First-principles data

## Cu [No. 225], (1 1 1)-oriented surface, 8.3 Å thin film
PBE results
remark: doubtful: it includes the strain energy of another functional's geometry
surface formation energy: 1.28 J m⁻²
experiment: Cu (Fm-3m): mean surface energy = 1.725 J/m²

## Rb2N2O3Se2S [No. 6]
AM05 results
remark: doubtful: the cell and its end members may not have kept one structure
E_mix (ref. Rb2N2O3S3 and Rb2N2O3Se3, both Pm): 37.90 meV per atom